According to DFT-r2SCAN, nitrogen at an interstitial site (Nᵢ) in Si (charge state +1) (remark: such values missed their lab check; one k-point can split like atoms by about 0.3 eV; the frozen core may make Si's shifts 10 to 20% too large) has an initial-state Si 2p core-level binding energy shift relative to the pristine crystal for an atom 1.7 Å from the defect center of 1.40 eV, an initial-state Si 2p core-level binding-energy shift relative to the perfect crystal, averaged over 2 atoms 1.8 Å from the defect center of 1.03 eV, an initial-state Si 2p core-level binding-energy shift relative to the perfect crystal, averaged over 4 atoms 3.3 Å from the defect center of 0.15 eV, an initial-state Si 2p core-level binding-energy shift relative to the perfect crystal, averaged over 2 atoms 3.4 Å from the defect center of 0.35 eV, a silicon 2p initial-state chemical shift in binding energy, referenced to the perfect lattice and averaged over the 2 atoms in the lower-valued of 2 distinct sets lying 3.7 Å from the centre of the defect of 0.18 eV and a mean Si 2p BE shift vs. defect-free bulk in the initial-state approximation (2 atoms 3.7 Å from the defect centre, higher-valued of 2 groups at this distance) of 0.57 eV.
At the DFT-r2SCAN level, lithium at an interstitial site (Liᵢ) in α-quartz SiO₂ (P3₂21, no. 154) (charge state +1) (remark: such values missed their lab check; the frozen core may make Si's shifts 10 to 20% too large) shows an initial-state Si 2p core-level binding-energy shift relative to the perfect crystal, averaged over 2 atoms 2.6 Å from the defect center of 1.27 eV, an initial-state Si 2p core-level binding-energy shift relative to the perfect crystal, averaged over 2 atoms 2.9 Å from the defect center of 1.04 eV and an initial-state Si 2p core-level binding-energy shift relative to the perfect crystal, averaged over 2 atoms 3.2 Å from the defect center of 1.02 eV.